Within r²SCAN+rVV10, SrZrPt2Bi2 [R3m] (+2.25% biaxial strain in the (0001) plane, other dimensions held) is found to have a calculated band gap of 0.00 eV.

ScTaAl2As2 [F222] was studied in PET-OMAD-S (machine-learned potential) (remark: without LO-TO splitting), where its highest zone-center phonon equals 391 cm⁻¹.